DFT results

formula	space group	case	method	remark	result
L12 DyAl3 (1 1 1) surface	-	t_film = 7.3 Å	DFT-PBEsol	-	mean distance to the nearest neighbour 2.867 Å; distance between the film's outermost nuclei 5.033 Å; shortest distance between two atoms 2.792 Å
BeZn3Te4	No. 121	As_{Te} center, 1/16 substitution	DFT-r2SCAN	-	calculated widest gap near the Fermi level 2.194 eV; calculated gap between filled and empty levels 0.000 eV
CoPt2Ni2Si4	-	film with its surfaces parallel to the (11-20) planes, about 8 Å thick, with ruthenium in place of the outermost cobalt	DFT-r2SCAN	-	calculated band gap 0.00 eV
ZrCu5Al7	No. 5	neutral Va_{Al} center (next to 5 Al, 5 Cu and 2 Zr), 26-atom cell, chemical potentials of the pure elements	DFT-PBEsol	-	defect formation energy 1.49 eV
CrTi2Te4 (1 1 0) surface	No. 12	t_film = 3.6 Å	DFT-HSE06	-	net moment 0.86 μB/atom
Nb2MoVS8	No. 25	-	PBEsol+DMFT	-	largest lasting moment of a d shell in the paramagnet 0.744 μB; largest instantaneous moment of a d shell 1.895 μB
Al7P6As	No. 160	neutral Va_{P} center (site 5 of 6), 56-atom simulation cell	DFT-PBEsol	doubtful: the moment doesn't fit the electron count, so bands are partly filled on this k-mesh	net spin moment of the cell 0.778 μB; largest spin moment on one atom 0.065 μB
Ba2Sr2SnS5	No. 8	-	DFT-r2SCAN	-	onset of strong absorption (10 per μm) 1.880 eV; refractive index at 193 nm 2.007; extinction coefficient at 193 nm 1.333